First-principles data

[r²SCAN] Pt2NiAg2Cu7 [Pmm2, no. 25], biaxially strained by +2% in the (001) plane, cell otherwise fixed: density of states within about 0.4 eV of the Fermi energy = 0.438 states/eV per atom
[GW (G0W0 from PBE)] rocksalt MgS [Fm-3m, no. 225]: calculated Eg = 4.31 eV